First-principles data

ωB97M-V/SMD//B3LYP-D4 with no outer waters run on aqueous conversion of [Ta(C4H5NO4)(OH)3] (distorted octahedral, singlet, ligand bound by 1 amine N and 2 carboxyl O) to [Ta(C4H6NO4)(OH)4(H2O)] (octahedral, singlet, ligand bound by 1 carboxyl O, protonated at amine N), balanced by liquid water; ligand, in any protonation state: L-aspartate (remark: not checked against measurements) finished: change in standard Gibbs free energy at 25 °C = 22.6 kJ mol⁻¹
PBE0-D3(BJ)/SMD//B3LYP-D4 with no outer waters run on aqueous conversion of [MoO3(C2H3O2)(C2H4O2)]⁻ (distorted octahedral, singlet, ligand bound by 3 carboxyl O, protonated at carboxyl O) to [MoO2(C2H3O2)2(OH)]⁻ (octahedral, singlet, ligand bound by 3 carboxyl O), balanced by liquid water; ligand, in any protonation state: acetate (remark: not checked against measurements) finished: change in standard Gibbs free energy at 25 °C = -0.5 kJ mol⁻¹
ωB97M-V/SMD//B3LYP-D4 with no outer waters run on aqueous conversion of [Sr(OH)2(H2O)6] (distorted square antiprismatic, singlet) to [Sr(OH)2(H2O)5] (capped trigonal prismatic, singlet), balanced by liquid water (remark: not checked against measurements) finished: change in standard Gibbs free energy at 25 °C = 2.0 kJ mol⁻¹
PBE0-D3(BJ)/SMD//B3LYP-D4 with no outer waters run on aqueous conversion of [Co(NO3)(OH)(H2O)4] (octahedral, quartet, ligand bound by 1 O) to [Co(NO3)(OH)(H2O)2] (trigonal bipyramidal, quartet, ligand bound by 2 O), balanced by liquid water; ligand, in any protonation state: nitrate (remark: not checked against measurements) finished: change in standard Gibbs free energy at 25 °C = -9.5 kJ mol⁻¹
LC-ωPBE-D3(BJ)/SMD//B3LYP-D4 with no outer waters run on aqueous conversion of [Ga(C6H5O2)(H2O)4]²⁺ (octahedral, singlet, ligand bound by 1 phenolic O and 1 phenolic OH, protonated at coordinated phenolic O) to [Ga(C6H5O2)(H2O)5]²⁺ (octahedral, singlet, ligand bound by 1 phenolic O, protonated at phenolic O), balanced by liquid water; ligand, in any protonation state: catecholate (remark: not checked against measurements) finished: change in standard Gibbs free energy at 25 °C = 9.4 kJ mol⁻¹
LC-ωPBE-D3(BJ)/SMD//B3LYP-D4 with no outer waters run on the aqueous conversion of [Mg(OH)2(H2O)4] (distorted octahedral, singlet) to [Mg(OH)2(H2O)3] (trigonal bipyramidal, singlet), balanced by liquid water (remark: not checked against measurements) finished: change in standard Gibbs free energy at 25 °C = -17.3 kJ mol⁻¹
r2SCAN-D4/SMD//B3LYP-D4 with no outer waters run on aqueous conversion of [CeO(H2O)6]²⁺ (pentagonal bipyramidal, singlet) to [CeO(H2O)5]²⁺ (octahedral, singlet), balanced by liquid water (remark: not checked against measurements) finished: change in standard Gibbs free energy at 25 °C = 11.4 kJ mol⁻¹
LC-ωPBE-D3(BJ)/SMD//B3LYP-D4 with no outer waters run on aqueous conversion of [MoOF(OH)2(H2O)2] (distorted octahedral, doublet) to [MoOF(OH)2(H2O)] (trigonal bipyramidal, doublet), balanced by liquid water (remark: not checked against measurements) finished: change in standard Gibbs free energy at 25 °C = 4.4 kJ mol⁻¹